Formula & Space group & Case & Theory & Largest moment of an atom by PBEsol+U+V [μB] \\
\hline
CrAlO3 & R3c & element: Cr & PBEsol+U+V (U and V by linear response) & 2.51 \\
Fe5O6 & P21/c & element: Fe & PBEsol+U+V (U and V by linear response) & 3.86 \\
CoIrSb6 & Pn-3 & element: Co & PBEsol+U+V (U and V by linear response) & 0.00 \\
murdochite (Cu6PbO8) & - & element: Cu & PBEsol+U+V (U and V by linear response) & 0.66 \\